(10-2) BiScS<sub>3</sub> surface (space group P2<sub>1</sub>/m), terminated by S (out of ScS) over BiS, Sc (out of ScS) and S, from the bulk band edges | HSE06 hybrid DFT | electron affinity: 4.5 eV
CdAl<sub>4</sub>Sb<sub>4</sub>S (space group R3m), C<sub>Sb</sub>, at (0, 0, 0.74), Wyckoff 3a | DD-RSH-CAM | (−1/0) charge transition level above the VBM: 0.05 eV | (−1/0) charge transition level below the CBM: 1.40 eV
(110) Sr<sub>2</sub>Ge<sub>3</sub>O<sub>8</sub> surface (space group C2/m), terminated by O over O and SrGe, from the bulk band edges | HSE06 hybrid DFT | electron affinity: 2.6 eV
(001) Sr<sub>2</sub>Cu<sub>3</sub>O<sub>5</sub> surface (space group Immm), terminated by SrO over CuO, from the bulk band edges | r2SCAN meta-GGA | ionization potential (IP): 2.8 eV
RhGeTe<sub>3</sub> (space group R-3) | r²SCAN+rVV10 | monolayer EA: 4.35 eV | vertical distance between the top and bottom atoms of a layer: 3.26 angstrom | single-layer strain on separation from the parent crystal: -0.5 % | interlayer distance in the bulk crystal: 6.66 angstrom | min. interlayer contact length: 4.05 angstrom
(11-20) SrCo<sub>2</sub>Al<sub>9</sub> surface (space group P6/mmm), terminated by 2 Al over SrCo<sub>2</sub>Al<sub>3</sub> | r2SCAN meta-GGA | E<sub>vac</sub> − E<sub>F</sub>: 3.7 eV
(311) spinel CoRh<sub>2</sub>S<sub>4</sub> surface, terminated by 3 S over S, from the bulk band edges | HSE06 hybrid DFT | ionization potential (IP): 6.5 eV
MnCrB (space group I4/mcm), random substitutional alloy | r2SCAN meta-GGA | energy of mixing: 7.6 meV atom⁻¹ | enthalpic interaction parameter: 0.045 eV per shared site | density: 6.97 g cm⁻³ | V/V<sub>Vegard</sub> − 1: 1.6 %
LaCo5P3 (space group Cmcm), (100) surface, ending in LaCo5P3 over LaCo5P3 | r2SCAN meta-GGA | average surface stress (f<sub>xx</sub> + f<sub>yy</sub>)/2 (positive in tension): 0.9 N/m
Mg2Rh5GeB2 (space group P4/mbm), B migration by the vacancy mechanism, path: the easiest | r²SCAN on a learned potential's paths | E<sub>m</sub>: 2.34 eV
HgMgTe (Hg content 62.9%) (space group F-43m), random substitutional alloy | r²SCAN+rVV10 | average volume per atom: 34 Å³ per atom
BiPO<sub>4</sub> (space group P2<sub>1</sub>/m), Mg<sub>Bi</sub>, at the defect's most favorable μ limit | r²SCAN with HSE06 band edges (remark: further charges may be stable) | E<sub>f</sub>(q = 0, E<sub>F</sub> = E<sub>VBM</sub>): 2.26 eV | E<sub>f</sub>(q = -1, E<sub>F</sub> = E<sub>VBM</sub>): 3.48 eV
InGaZnO<sub>4</sub> (space group P2/m), Al<sub>Ga</sub>–v<sub>In</sub> pair, ordered alloy phase | HSE06 hybrid DFT (remark: Al_Ga–v_In can rearrange into a lower defect) | E<sub>b</sub> (energy released on pairing) for (Al<sub>Ga</sub>-v<sub>In</sub>)<sup>-3</sup> from Al<sub>Ga</sub><sup>0</sup> + v<sub>In</sub><sup>-3</sup>: -0.02 eV
La<sub>2</sub>Ni<sub>4</sub>GaSb<sub>3</sub> (space group P-4m2) | r2SCAN meta-GGA | average volume per atom: 19 Å³ per atom
Ca<sub>3</sub>Zn<sub>3</sub>Te<sub>2</sub>O<sub>12</sub> (space group Ia-3d), Ca–Zn exchange defect, charge: 0 | r2SCAN meta-GGA | energy required to interchange two atoms on nearby lattice sites: 2.88 eV
wurtzite CdSe (space group P6<sub>3</sub>mc), diffusion of interstitial cadmium, ion charge: 2, path: the easiest | r²SCAN+rVV10 on a learned potential's paths | E<sub>m</sub>: 0.35 eV
HfS<sub>2</sub> (space group R-3m) | r²SCAN+rVV10 | layer exfoliation energy: 16.1 meV/Å^2 | energy of exfoliation: 61 meV atom⁻¹ | exfoliation energy from a more stable stacking: 17.9 meV/Å^2
AgP<sub>15</sub> (space group P-1), Ge<sub>P</sub>, 2i position, fractional coordinates 0.37, 0.55, 0.63 | r²SCAN+rVV10 with HSE06 band edges | zero-phonon transition energy for electron capture by the q = 0 defect: 0.97 eV | Franck–Condon relaxation energy on electron trapping by the 0 charge state: 0.10 eV | mean phonon energy of the q → q − 1 electron-capture transition with q = 0: 29 meV | Huang–Rhys factor (lower bound) for electron capture in the 0 charge state: 3.5 | classical ΔE<sub>b</sub> for nonradiative electron capture at charge 0: 1.81 eV | luminescence peak if a centre of charge 0 captures an electron radiatively: 0.86 eV
(010) SmCoO<sub>3</sub> perovskite surface, terminated by half a layer of Co over O | r²SCAN+U | change in distance of the outermost Co atoms from the slab midplane on relaxation: -0.14 angstrom
(10-12) BiHfSbO<sub>6</sub> surface (space group P-31c), terminated by 2 O over O, from the bulk band edges | r2SCAN meta-GGA | ionization potential (IP): 6.6 eV
(100) ordered Sn<sub>0.25</sub>Ge<sub>0.75</sub>Te surface (space group Pmn2<sub>1</sub>), terminated by SnGeTe<sub>2</sub> over Ge<sub>2</sub>Te<sub>2</sub>, from the bulk band edges | HSE06 hybrid DFT | ionization potential (IP): 4.3 eV
(110) Li<sub>4</sub>NpO<sub>5</sub> surface (space group I4/m), terminated by Li over O and Li | r2SCAN meta-GGA | change in distance of the outermost Li atoms from the slab midplane on relaxation: -0.16 angstrom
NbBS (space group R-3m) | r²SCAN+rVV10 | formation enthalpy: -1.1 eV/atom
BaYCuS3 (space group Cmcm), neutral Cu vacancy, Cu-rich | r2SCAN meta-GGA | energy of formation with atoms fixed at their unrelaxed positions: 1.35 eV
(001) InSiSe<sub>3</sub> surface (space group C2/m), terminated by Se over Si, from the bulk band edges | r²SCAN+rVV10 | electron affinity: 4.5 eV
Nb3SiC (space group Cmcm), (100) surface, ending in Nb3SiC over Nb3SiC | r2SCAN meta-GGA | γ<sub>surf</sub>: 3.1 J m-2
BaNb<sub>8</sub>O<sub>14</sub> (space group Pbam), Ba–Nb exchange defect, charge: 0 | r2SCAN meta-GGA (remark: ends as another defect, in which an exchanged atom lies far from the site that it was given) | energy required to interchange two atoms on nearby lattice sites: 6.28 eV
CoPO4 (space group Pnma) | r²SCAN+U | net magnetic moment μ: 0.0 μB/atom
WTe2 (space group R3m) | r²SCAN+rVV10 | vertical distance between the top and bottom atoms of a layer: 3.59 angstrom | single-layer strain on separation from the parent crystal: 0.0 % | interlayer distance in the bulk crystal: 7.15 angstrom | min. interlayer contact length: 4.10 angstrom
LiTaO<sub>3</sub> (space group R3c), diffusion of interstitial sulfur, rhombohedral, doubly negative | HSE06 hybrid DFT (remark: In r2SCAN a form with the displaced host atom further from the guest, or the host further rearranged, lies up to 0.3 eV below the lowest compact form; The lowest form's or the saddle's largest moves, in the smaller cell and then in HSE06, add up to over 0.8 Å, so HSE06's value is less sure) | migration energy (E<sub>m</sub>) parallel to [1 -1 -1]: 0.60 eV
SiO<sub>2</sub> (space group I-42d), F<sub>O</sub> | r²SCAN with HSE06 band edges (remark: further charges may be stable) | (−1/+1) charge transition level above the VBM: 5.20 eV | (−1/+1) charge transition level below the CBM: 2.51 eV
cubic Sc<sub>2</sub>O<sub>3</sub> (space group Ia-3), Mg<sub>Sc</sub>–v<sub>O</sub> pair | HSE06 hybrid DFT | E<sub>b</sub> (energy released on pairing) for (Mg<sub>Sc</sub>-v<sub>O</sub>)<sup>+1</sup> from Mg<sub>Sc</sub><sup>-1</sup> + v<sub>O</sub><sup>+2</sup>: 0.98 eV | E<sub>b</sub> (energy released on pairing) for (Mg<sub>Sc</sub>-v<sub>O</sub>)<sup>0</sup> from Mg<sub>Sc</sub><sup>-1</sup> + v<sub>O</sub><sup>+1</sup>: 0.50 eV | E<sub>b</sub> (energy released on pairing) for (Mg<sub>Sc</sub>-v<sub>O</sub>)<sup>-1</sup> from Mg<sub>Sc</sub><sup>-1</sup> + v<sub>O</sub><sup>0</sup>: 0.06 eV